Computed values

NiI2, 2D sheet by LDA -> EA 5.04 eV
W4Hf3Si5 (Cm, no. 8), +1.5% biaxial strain parallel to (001) by r²SCAN+rVV10 -> density of electronic states g(E) within roughly 0.4 eV on either side of the Fermi level 0.465 states/eV per atom
CuCo4AlSe8 (F-43m, no. 216), ε_[111] = -0.5%, uniaxial by MACE-MPA-0 (machine-learned potential) -> energy difference ΔE with respect to the unstrained lattice 0.166 meV atom⁻¹, uniaxial tensile stress (negative in compression) -0.568 GPa
TaNb5C5 (Cm) by PBE -> average nearest-neighbor distance at the 5-coordinate Ta site 2.200 Å
IrNiGeSi (Pmn21) by LDA -> ρ 10.76 g/cm^3, mean NN distance 2.371 Å, lattice parameter a 3.492 Å, cell length b 5.267 Å, c-axis lattice parameter 5.903 Å, average nearest-neighbor distance at the 10-coordinate Ir site 2.582 Å
SrHfC3N6 (R3, no. 146), [0001], [1-100] shear strain component = +0.75% by PBEsol -> energy difference ΔE with respect to the unstrained lattice 0.067 meV atom⁻¹, τ 0.171 GPa
ordered Ta0.5Nb0.5N (P3m1, no. 156) by PET-OMAD-S (machine-learned potential) -> lowest q = 0 optical phonon frequency ν_opt (minus sign if imaginary) 113.1 cm^-1
antifluorite Li2Te (Fm-3m), at 0.5 GPa by GW (G0W0 from PBE) -> calculated Eg^dir 4.637 eV